Simulation summary

According to r2SCAN+rVV10 shifted to the HSE06 gap, O8 P2 W1 [Pnma, #62] has a real part of the refractive index for E ∥ a at 589 nm of 1.90, a refractive index along the b axis at 589 nm of 1.90 and a refractive index n_c at 589 nm of 1.83.
At the r2SCAN shifted to the HSE06 gap level, Cs2ZnZr2F12·6H2O [P21/c] shows a refractive index at 589 nm at 44° to the c axis of 1.47, a refractive index along the b axis at 589 nm of 1.48 and a refractive index for 589 nm light polarised at an angle of 18° to the a-axis of 1.49.
According to r2SCAN+rVV10 shifted to the HSE06 gap, Cr1 O6 Pd2 [P-1, #2] has a refractive index at 589 nm in a direction 43° from the b axis of 2.40, a refractive index at 589 nm in a direction 47° from the b axis of 3.42 and a refractive index for 589 nm light polarised at an angle of 5° to the a-axis of 5.14.
According to r2SCAN+U shifted to the HSE06 gap, Fe11 Mg1 O18 [P1, #1] has a refractive index for 589 nm light polarised at an angle of 44° to the a-axis of 2.10, a refractive index at 589 nm in a direction 35° from the b axis of 2.25 and a refractive index at 589 nm at 48° to the c axis of 2.37.
According to r2SCAN+rVV10 shifted to the HSE06 gap, C₁₀H₂₄N₂NiO₆ [C2, #5] has a refractive index for 589 nm light polarised at an angle of 24° to the a-axis of 1.50, a refractive index along the b axis at 589 nm of 1.54 and a refractive index at 589 nm at 45° to the c axis of 1.56.
At the r2SCAN+U+rVV10 shifted to the HSE06 gap level, Cl6 Cs2 Li1 V1 [P-3m1, #164] shows a RI at 589 nm (polarization ⊥ c) of 1.77 and a refractive index n_c at 589 nm of 1.79.
At the r2SCAN+rVV10 shifted to the HSE06 gap level, C₂₂H₃₂N₆O₆ [P-1, #2] shows a refractive index at 589 nm at 39° to the c axis of 1.53, a refractive index at 589 nm in a direction 27° from the b axis of 1.79 and a refractive index for 589 nm light polarised at an angle of 44° to the a-axis of 1.85.
At the r2SCAN shifted to the HSE06 gap level, Rh5 Sb5 Ta4 [I-4, #82] shows a RI at 589 nm (polarization ⊥ c) of 5.06 and a refractive index n_c at 589 nm of 5.00.
At the r2SCAN+rVV10 shifted to the HSE06 gap level, C₁₈H₂₀Cl₆N₂O₂Pt [P-1, #2] shows a refractive index for 589 nm light polarised at an angle of 22° to the a-axis of 1.76, a refractive index at 589 nm at 50° to the c axis of 2.00 and a refractive index at 589 nm in a direction 34° from the b axis of 2.16.
According to r2SCAN+rVV10 shifted to the HSE06 gap, defect chalcopyrite zinc gallium telluride has a RI at 589 nm (polarization ⊥ c) of 3.49 and a refractive index n_c at 589 nm of 3.53.
At the r2SCAN shifted to the HSE06 gap level, As2 Be1 Ge1 [I-42d, #122] shows a RI at 589 nm (polarization ⊥ c) of 3.85 and a refractive index n_c at 589 nm of 3.77.
At the r2SCAN shifted to the HSE06 gap level, HoErO2Se [P21/m] shows an index of refraction for 589 nm light polarized perpendicular to the bc-plane of 2.22, a refractive index along the b axis at 589 nm of 2.29 and a refractive index n_c at 589 nm of 2.38.
According to r2SCAN+rVV10 shifted to the HSE06 gap, Br2 Ge1 Nd1 Sm1 [P3m1, #156] has a RI at 589 nm (polarization ⊥ c) of 1.79 and a refractive index n_c at 589 nm of 3.28.
At the r2SCAN shifted to the HSE06 gap level, Cd2ClF3 [Cmcm] shows a real part of the refractive index for E ∥ a at 589 nm of 1.62, a refractive index along the b axis at 589 nm of 1.71 and a refractive index n_c at 589 nm of 1.69.
According to r2SCAN+rVV10 shifted to the HSE06 gap, Ge1 In2 Na2 S6 [Cc, #9] has a refractive index along the b axis at 589 nm of 2.20, a refractive index for 589 nm light polarised at an angle of 14° to the a-axis of 2.25 and a refractive index at 589 nm at 33° to the c axis of 2.26.
At the r2SCAN shifted to the HSE06 gap level, B1 Bi1 Ga2 O6 [C2/c, #15] shows an index of refraction at 589 nm approximately perpendicular to the bc-plane of 1.99, a refractive index along the b axis at 589 nm of 2.03 and a refractive index at 589 nm at 3° to the c axis of 2.06.
According to r2SCAN shifted to the HSE06 gap with spin–orbit coupling, Bi1 Rb1 S2 [R3m, #160] has a RI at 589 nm (polarization ⊥ c) of 3.73 and a refractive index n_c at 589 nm of 3.06.
At the r2SCAN shifted to the HSE06 gap level, Al1 F5 Ge1 [Immm, #71] shows a real part of the refractive index for E ∥ a at 589 nm of 1.61, a refractive index along the b axis at 589 nm of 1.58 and a refractive index n_c at 589 nm of 1.57.
At the r2SCAN shifted to the HSE06 gap level, Ag2 C2 Ca1 O6 [R-3, #148] shows a RI at 589 nm (polarization ⊥ c) of 1.85 and a refractive index n_c at 589 nm of 1.67.
According to r2SCAN+rVV10 shifted to the HSE06 gap, C₂₆H₃₄N₄ [P-1, #2] has a refractive index at 589 nm at 47° to the c axis of 1.65, a refractive index at 589 nm in a direction 21° from the b axis of 2.10 and a refractive index for 589 nm light polarised at an angle of 38° to the a-axis of 2.22.
According to r2SCAN shifted to the HSE06 gap, Tl2SrPu3O12 [C2/m] has a refractive index at 589 nm at 26° to the c axis of 2.37, a refractive index along the b axis at 589 nm of 2.43 and a refractive index for 589 nm light polarised at an angle of 54° to the a-axis of 2.52.
According to r2SCAN+U shifted to the HSE06 gap, La4Co3CrO12 [P-1] has a refractive index at 589 nm at 22° to the c axis of 2.46, a refractive index for 589 nm light polarised at an angle of 22° to the a-axis of 2.47 and a RI (λ = 589 nm, close to the ac-plane normal) of 2.50.
At the r2SCAN+U shifted to the HSE06 gap level, Fe1 Ge2 O7 Y1 [C2/m, #12] shows a refractive index at 589 nm at 56° to the c axis of 1.89, a refractive index along the b axis at 589 nm of 1.91 and a refractive index for 589 nm light polarised at an angle of 28° to the a-axis of 1.95.
At the r2SCAN shifted to the HSE06 gap level, Ba4 C1 Ga1 N5 [P2₁/c, #14] shows a refractive index at 589 nm at 27° to the c axis of 2.40, a refractive index along the b axis at 589 nm of 2.43 and a refractive index for 589 nm light polarised at an angle of 19° to the a-axis of 2.53.